amorphous In-Ga oxide (In:Ga = 1:2), O atom (bonded to 1 In and 3 Ga; 2.41 Å from the defect) at interstitial H (charge -1; as H on metal; nearest metals Ga at 1.7 Å, In at 1.9 Å, Ga at 3.1 Å, Ga at 3.2 Å and In at 3.2 Å) by r²SCAN (remark: such values missed their lab check; a learned potential made the glass; usually not the lowest form at this charge; includes a lasting rearrangement of the glass; the sign means little, as η is near 1) → nuclear quadrupole coupling constant C_Q of ¹⁷O 3.26 MHz, EFG asymmetry parameter η 0.96
amorphous InGaZnO4 of low density (5.53 g/cm³), O atom (neighbours Ga at 1.82 Å (which has 4 O), In at 2.13 Å (3 O), In at 2.20 Å (6 O); 2.95 Å from the defect) at an O vacancy with one H 2.7 Å away (charge -1; as H on metal; the missing O was bonded to 2 In and 1 Zn; the metals nearest to the vacant site are Zn at 1.7 Å, In at 1.7 Å, In at 2.3 Å, Zn at 3.2 Å and In at 3.3 Å) by r²SCAN (remark: such values missed their lab check; a learned potential made the glass; metals trap two of the electrons, and in HSE06 such forms are almost never as stable as charge +1) → nuclear quadrupole coupling constant C_Q of ¹⁷O 5.60 MHz, EFG asymmetry parameter η 0.33
a-Ga-Zn-O (cation ratio Ga:Zn = 1:1), O atom (bonded to 2 Ga and 1 Zn; 2.83 Å from the defect) at an O vacancy holding two H (charge +2; as one H on metal and a hydroxyl; the missing O was bonded to 2 Ga and 1 Zn; nearest metals Ga at 1.9 Å, Ga at 1.9 Å, Ga at 3.5 Å, Zn at 3.8 Å and Ga at 3.8 Å) by r²SCAN (remark: such values missed their lab check; a learned potential made the glass; includes a lasting rearrangement of the glass; the sign means little, as η is near 1) → nuclear quadrupole coupling constant C_Q of ¹⁷O 4.97 MHz, EFG asymmetry parameter η 0.95
amorphous Ga-Zn oxide (Ga:Zn = 1:5), O atom (bonded to 4 Zn; 3.86 Å from the defect) at an O vacancy (charge 0; the missing O was bonded to 4 Zn; nearest metals Zn at 1.5 Å, Zn at 1.8 Å, Zn at 1.9 Å, Zn at 2.5 Å and Zn at 3.3 Å) by r²SCAN (remark: such values missed their lab check; a learned potential made the glass) → nuclear quadrupole coupling constant C_Q of ¹⁷O 2.23 MHz, EFG asymmetry parameter η 0.89
amorphous oxide with a metal composition of In:Ga:Zn = 5:1:6, O atom (bonded to 2 In and 2 Zn; 3.47 Å from the defect) at an O vacancy holding one H (charge +1; as H on metal; the missing O was bonded to 2 In and 1 Ga; nearest metals Ga at 1.8 Å, In at 2.5 Å, In at 2.5 Å, Zn at 3.2 Å and In at 3.6 Å) by LAK on r2SCAN geometries (remark: such values missed their lab check; a learned potential made the glass) → nuclear quadrupole coupling constant C_Q of ¹⁷O 4.12 MHz
amorphous Ga-Zn oxide (Ga:Zn = 5:1), O atom (neighbours Ga at 1.89 Å (which has 4 O), Ga at 1.93 Å (4 O), Ga at 1.94 Å (4 O); 2.22 Å from the defect) at an O vacancy (charge +2; the missing O was bonded to 3 Ga; nearest metals Ga at 2.2 Å, Ga at 2.3 Å, Ga at 2.4 Å, Ga at 2.9 Å and Ga at 3.3 Å) by LAK on r2SCAN geometries (remark: such values missed their lab check; a learned potential made the glass) → nuclear quadrupole coupling constant C_Q of ¹⁷O 6.81 MHz, EFG asymmetry parameter η 0.20
amorphous oxide with a metal composition of In:Ga:Zn = 4:1:1, O atom (bonded to 2 In and 1 Ga; 3.84 Å from the defect) at an O vacancy with one H 3.6 Å away (charge -1; as H on metal; the missing O was bonded to 2 In, 1 Ga and 1 Zn; the metals nearest to the vacant site are Zn at 1.8 Å, In at 1.8 Å, Zn at 2.5 Å, In at 2.7 Å and In at 3.5 Å) by r²SCAN (remark: such values missed their lab check; a learned potential made the glass; it may ionize in a larger cell; metals trap two of the electrons, and in HSE06 such forms are almost never as stable as charge +1) → nuclear quadrupole coupling constant C_Q of ¹⁷O 4.94 MHz, EFG asymmetry parameter η 0.41
amorphous In-Ga-Zn oxide (In:Ga:Zn = 1:2:1), O atom (bonded to 3 Ga and 1 Zn at 1.91 to 2.08 Å), defect-free, quenched sample 5 by LAK on r2SCAN geometries (remark: such values missed their lab check; a learned potential made the glass) → nuclear quadrupole coupling constant C_Q of ¹⁷O -2.04 MHz
a-Ga-Zn-O (cation ratio Ga:Zn = 1:2), O atom (bonded to 2 Ga and 1 Zn; 3.61 Å from the defect) (the higher in coupling of 2 such) at an O vacancy (charge +2; the missing O was bonded to 4 Zn; nearest metals Zn at 2.2 Å, Zn at 2.6 Å, Zn at 2.8 Å, Ga at 3.1 Å and Zn at 3.3 Å) by HSE06 on r2SCAN geometries (remark: such values missed their lab check; a learned potential made the glass; includes a lasting rearrangement of the glass) → nuclear quadrupole coupling constant C_Q of ¹⁷O 5.90 MHz
amorphous oxide with a metal composition of In:Ga:Zn = 3:2:1, O atom (bonded to 2 In and 2 Ga; 2.48 Å from the defect) at an O vacancy holding one H (charge +1; as H on metal; the missing O was bonded to 3 In and 1 Ga; nearest metals In at 2.1 Å, In at 2.3 Å, In at 2.3 Å, Ga at 2.4 Å and Ga at 3.7 Å) by HSE06 on r2SCAN geometries (remark: such values missed their lab check; a learned potential made the glass; the sign means little, as η is near 1) → nuclear quadrupole coupling constant C_Q of ¹⁷O -3.39 MHz
amorphous oxide with a metal composition of In:Ga:Zn = 1:3:6, O atom (neighbours Ga at 1.94 Å (which has 4 O), Zn at 1.96 Å (4 O), Zn at 1.97 Å (4 O), Zn at 2.01 Å (3 O); 2.57 Å from the defect) at an O vacancy (charge +2; the missing O was bonded to 4 Zn; nearest metals Zn at 2.4 Å, Zn at 2.8 Å, Zn at 3.0 Å, Zn at 3.1 Å and Ga at 3.6 Å) by LAK on r2SCAN geometries (remark: such values missed their lab check; a learned potential made the glass; includes a lasting rearrangement of the glass) → nuclear quadrupole coupling constant C_Q of ¹⁷O 3.19 MHz, EFG asymmetry parameter η 0.68
amorphous oxide with a metal composition of In:Ga:Zn = 3:1:1, O atom (bonded to 3 In and 1 Zn at 1.87 to 2.27 Å), pristine, quenched model 7 by LAK on r2SCAN geometries (remark: such values missed their lab check; a learned potential made the glass) → nuclear quadrupole coupling constant C_Q of ¹⁷O 2.62 MHz